Calculated properties

| compound | system | theory | Nb–F Wiberg bond index (min) | largest Wiberg index of any bond between niobium and fluorine | WBI(Nb–OH) | Nb–OH2 Wiberg bond index |
|---|---|---|---|---|---|---|
| aqueous [NbF4(OH)(H2O)] complex | distorted octahedral, singlet | ωB97M-V/SMD//B3LYP-D4 with no outer waters | 0.70 | 0.71 | 1.20 | 0.28 |